DFT results

Calculations on V2O5 [C2/m] (element: O) with DFT (r2SCAN) yield a mean screening shift of the O 1s core level of 1.02 eV.